## orthorhombic Sr2CaMgSi2 [Pccm, no. 49]
r²SCAN results
density: 2.87 g/cm3
signed distance to the hull of all other phases (positive above): 49 meV/atom
E_coh per atom: 3.25 eV atom⁻¹